Crystal & Symmetry & Case & Theory & Result & lab value \\
\hline
orthorhombic Ag$_{2}$Se$_{2}$Te & Cmc2$_{1}$, no. 36 & - & HSE & theoretical band gap 0.46 eV & - \\
orthorhombic CdCu$_{2}$S$_{2}$SnTe$_{2}$ & Fmm2, no. 42 & - & HSE & V/N 25.8 Å3/atom & - \\
monoclinic AsPdSn & P2$_{1}$/c, no. 14 & (100) slab & r²SCAN & surface energy σ 0.73 J/m^2 & - \\
low-temperature germanium disulfide & Fdd2, no. 43 & - & G0W0 from r²SCAN & G₀W₀ onset energy for fast impact ionization by hot electrons 7.32 eV; theoretical G₀W₀ QP energy gap taken as input to the ionization rates 4.15 eV; fast impact ionisation onset E$_{onset}$ for holes (G₀W₀) 5.7 eV; one-shot GW lifetime of electrons 15 eV above the bottom of the conduction band 0.74 fs & GeS2 (amorphous): optical gap = 3.2 eV (298 K, approximate) \\
orthorhombic SbScTe & Pnma, no. 62 & - & Meep, on r²SCAN+rVV10 with the gap of HSE06 & extinction ratio of the wire grid at 193 nm 15.7 dB; wire grid polarizer transmission (193 nm) 30 % & - \\
cubic NbTc$_{2}$Ti & Fm-3m, no. 225 & - & phonons alone in r²SCAN, at 300 K & electron mean free path λ at 300 K (r2SCAN, with any SOC correction) 8.9 nm; r2SCAN electron-phonon resistivity at 300 K, SOC-corrected where applicable 10.10 μΩ-cm & - \\
monoclinic CdMg$_{3}$O$_{4}$ & Cm, no. 8 & - & HSE06, with r²SCAN's spin-orbit correction & theoretical bandgap of the photodiode absorber 3.38 eV & - \\
tetragonal Bi$_{2}$GaIn & I-42d, no. 122 & - & r²SCAN+rVV10 & V/N 34.6 Å3/atom & - \\